r2SCAN run on Sr4SnSi3 (Pmm2) finished: average volume per atom = 29.5 Å³ per atom
r2SCAN run on Ag2TaV2S6 (P-1) finished: average volume per atom = 19.9 Å³ per atom
r2SCAN run on Ga6Al7 (C2/m) finished: average volume per atom = 17.6 Å³ per atom
r2SCAN run on Cu3TaNbO8 (P1) finished: average volume per atom = 11.5 Å³ per atom
r2SCAN+U run on FrCe2Br8 (P-1) finished: average volume per atom = 39.1 Å³ per atom
r2SCAN run on IrCu2Zn (I-4m2) finished: average volume per atom = 12.7 Å³ per atom
r2SCAN run on Y2CrAuC (P4/mmm) finished: average volume per atom = 19.3 Å³ per atom
r2SCAN+U+rVV10 run on HgFe2Br6Cl2 (P-3) finished: average volume per atom = 32.5 Å³ per atom
r2SCAN run on Eu2ThH8 (Immm) finished: average volume per atom = 11.3 Å³ per atom
r2SCAN run on Cr3Zn2N (P4132) finished: average volume per atom = 12.0 Å³ per atom
r2SCAN run on MnPd12Cu3 (P4/mmm) finished: average volume per atom = 14.3 Å³ per atom
r2SCAN run on La8Ga2Ge (C2/m) finished: average volume per atom = 30.8 Å³ per atom